rev-vdW-DF2 predicts that the reaction Al(CH3)3* → Al(CH3)2* + CH3* on Al/Sc-terminated Al3Sc(111) precovered with 2.5 (MeCp) per nm² (2.03 nm² cell) (remark: the surface itself rearranges; the layer rearranges into a higher form than its reference, and a lower one may exist; may include a further rebuilding of the surface) has a r(Al···C) of the scissile bond in the transition structure of 2.77 Å, a magnitude of the imaginary vibrational wavenumber at the saddle point, slab kept rigid of 149 cm⁻¹, a Q_ads^TS (Bader, net) of -0.97 e and a ΔE_ZPE‡ for the forward reaction of 0.01 eV.